Calculated properties

Calculations on a neutral missing Pd atom (V_Pd) in Dy4PdGa12 (Im-3m, no. 229) (Pd-rich) with DFT-r2SCAN yield a defect formation energy of 2.49 eV.